Simulation summary

## P43212 SiO2(001) on P-43m Cu3NbS4(100)
r2SCAN+rVV10 with HSE06 band edges results
valence band lineup (SiO₂ measured from Cu₃NbS₄): -2.85 eV
conduction band lineup (SiO₂ measured from Cu₃NbS₄): 2.16 eV

## monolayer MgBr₂ stacked on monolayer antimonene
r2SCAN+rVV10 with HSE06 band edges results
conduction band lineup (MgBr₂ measured from antimonene): 1.22 eV